Calculated properties

Q: What does HSE06 + spin-orbit coupling give for CB electrons in MgZr4O9 [C2/m]?
A: The thermoelectric power (TEP) at 900 K with doping of 1e+18 per cubic centimetre is -697 μV K⁻¹, the thermoelectric power (TEP) at 900 K with doping of 1e+19 per cubic centimetre is -499 μV K⁻¹, the thermoelectric power (TEP) at 900 K with doping of 1e+20 per cubic centimetre is -300 μV K⁻¹ and the thermoelectric power (TEP) at 900 K with doping of 1e+21 per cubic centimetre is -99 μV K⁻¹.

Q: What does r²SCAN+rVV10 and r²SCAN give for MgZnSe2 [Pmn2_1]?
A: The stiffness matrix element C44 is 19.0 GPa, the stiffness matrix element C55 is 19.1 GPa and the stiffness matrix element C66 is 19.4 GPa.